We ran DFT-r2SCAN on Pt3AgZn6 (P2_1/m, #11) and found that its N_5d(E_F) of Pt in states/(eV·Pt atom) is 0.24, its N_4d(E_F) of Ag in states/(eV·Ag atom) is 0.054 and its N_3d(E_F) of Zn in states/(eV·Zn atom) is 0.007.